First-principles data

Within RPBE ΔSCF on r²SCAN+rVV10 geometries, a surface Ta atom (bonded to 5 N, and to N of the adsorbate; 0.6 Å below the adsorbate-free surface's top heavy atom; one of 2 alike) beside intact adsorbed SiH2(NEt2)2 on clean (100) facet of the cubic polymorph of TaN (distorted structure) (surface concentration Γ = 0.65 nm⁻²) (remark: its lab check passed, but had no case like this; the thin slab distorts; the surface is metastable, as it has a lower form; the slab is probably too thin, so it may be 0.4 eV off) is found to have a tantalum 4f7/2 core-electron binding energy shift (ΔCEBE) from the same level in the substrate of -0.22 eV.